Simulation summary

HfZrAsP (P-6m2), (11-20) surface, 9.2 Å thick film | GGA-PBEsol | DOS within ~0.2 eV of E_F 0.483 states/eV per atom
TaNb2Co9 (R-3m), (0001) surface, 18.5 Å thick film | LDA | DOS within ~0.2 eV of E_F 1.061 states/eV per atom | spin polarization around the Fermi energy -16.33 % | largest atomic spin magnetic moment 0.924 μ_B
Ir2In3, (0001) film, roughly 11 Å in thickness, outermost In sites occupied by Cd | rev-vdW-DF2 | DOS within ~0.2 eV of E_F 0.462 states/eV per atom
Ag3Cu2 (I4/mmm), (110) surface, 5.9 Å thick film | HSE (remark: doubtful) | DOS within ~0.2 eV of E_F 0.280 states/eV per atom
AgIn4 (I4/m), (100) surface, 10.3 Å thick film | GGA-PBEsol (remark: doubtful) | DOS within ~0.2 eV of E_F 0.369 states/eV per atom
Mg2Co3Ga (P6_3/mmc), (10-10) surface, 12.6 Å thick film | r²SCAN | DOS within ~0.2 eV of E_F 0.511 states/eV per atom | spin polarization around the Fermi energy -15.44 % | largest atomic spin magnetic moment 1.732 μ_B
Sc3Co2Pd (P4/mmm), (110) surface, 6.7 Å film | GGA-PBEsol (remark: doubtful) | DOS within ~0.2 eV of E_F 0.779 states/eV per atom
CoIn2 (Fddd), (100) surface, 3.9 Å thick film | HSE | DOS within ~0.2 eV of E_F 0.314 states/eV per atom | largest atomic spin magnetic moment 1.900 μ_B
Cr2Rh3Zn (P4/mmm), (101) surface, 8.5 Å thick film | r²SCAN | DOS within ~0.2 eV of E_F 0.871 states/eV per atom | spin polarization around the Fermi energy 60.58 % | largest atomic spin magnetic moment 3.675 μ_B
BaMg2Au (R3m), (11-20) surface, 7.2 Å film | r²SCAN+SOC | DOS within ~0.2 eV of E_F 0.601 states/eV per atom
CoSn4 (P4/nbm), (100) surface, 12.4 Å thick film | LDA (remark: doubtful) | DOS within ~0.2 eV of E_F 0.545 states/eV per atom
SrNi4Sn2, (101) film, roughly 8 Å in thickness, outermost Ni sites occupied by Pt | rev-vdW-DF2 | DOS within ~0.2 eV of E_F 0.707 states/eV per atom
Hf3Rh2PdGaAl2 (Amm2) | TASK | DOS within ~0.2 eV of E_F 0.377 states/eV per atom
LaAgZn2 (Fm-3m), (110) surface, 9.7 Å thick film | r²SCAN+SOC | DOS within ~0.2 eV of E_F 0.765 states/eV per atom
VRuAg2 (P4/nmm), (100) surface, 8.8 Å film | r²SCAN+SOC | DOS within ~0.2 eV of E_F 0.461 states/eV per atom
IrB (Cmcm), (100) surface, 10.1 Å thick film | HSE | DOS within ~0.2 eV of E_F 0.190 states/eV per atom
MgScCu2 (Fm-3m), (110) surface, 8.9 Å film | r²SCAN | DOS within ~0.2 eV of E_F 0.693 states/eV per atom
Rb2TcBr2I4 (C2/m), (001) surface, 12.6 Å thick film | r²SCAN+SOC | DOS within ~0.2 eV of E_F 1.188 states/eV per atom
YNi4Ga2Al (R-3m) | GGA-PBEsol | DOS within ~0.2 eV of E_F 0.484 states/eV per atom | Voigt–Reuss–Hill shear modulus 55.49 GPa | Hill Young's modulus E_H 145.7 GPa | C11 240.6 GPa | C12 115.9 GPa | C13 85.59 GPa
InBiO2 (P6_3/mmc) | r²SCAN | DOS within ~0.2 eV of E_F 0.129 states/eV per atom
BaSbAs (P3m1) | LDA | DOS within ~0.2 eV of E_F 0.185 states/eV per atom | ⟨v_F⟩ 5.872 10⁵ m/s
Y5CS5 (C2/m), (010) surface, 8.1 Å thick film | r²SCAN | DOS within ~0.2 eV of E_F 0.325 states/eV per atom
ScZrSe, (101) film, about 10 Å thick (on the ordered crystal's own axes), with Ga for the outermost Sc | GGA-PBEsol | DOS within ~0.2 eV of E_F 0.805 states/eV per atom
InBiS2 (P2_1/m), (100) surface, 12.5 Å thick film | SG4 | DOS within ~0.2 eV of E_F 0.134 states/eV per atom
La3RhAl3Ge2 (P-62m), (10-10) surface, 18.7 Å thick film | HISS | DOS within ~0.2 eV of E_F 0.343 states/eV per atom
AuCu3-type YbSn3, (111) surface, 5.3 Å thick film | r²SCAN+D3(BJ) (remark: doubtful) | DOS within ~0.2 eV of E_F 0.530 states/eV per atom
PtPd2Ge4 (R-3m), (10-11) surface, 13.5 Å thick film | GAM | DOS within ~0.2 eV of E_F 0.388 states/eV per atom
MgLaPd2 (R-3m), (11-20) surface, 9.0 Å thick film | HISS | DOS within ~0.2 eV of E_F 0.479 states/eV per atom
Ba3Cu2O5 (Immm), (010) surface, 8.1 Å thick film | BEEF-vdW | DOS within ~0.2 eV of E_F 0.702 states/eV per atom
Ba3Ca (P4/mmm) | r²SCAN+SOC | DOS within ~0.2 eV of E_F 1.446 states/eV per atom
CaBe2Ge2-type ThCo2P2 | LDA | DOS within ~0.2 eV of E_F 0.383 states/eV per atom | spin polarization around the Fermi energy 7.93 % | largest atomic spin magnetic moment 0.598 μ_B
BaAl2Sn2 (P4/nmm), (100) surface, 7.6 Å thick film | TASK (remark: doubtful) | DOS within ~0.2 eV of E_F 0.324 states/eV per atom